At the r2SCAN level, W diffusion along the Σ19 (116)[1-10] symmetric tilt grain boundary in bcc Mo (remark: this method missed its lab check) shows a segregation energy from its most stable site in bulk Mo (negative if bound) of 0.00 eV.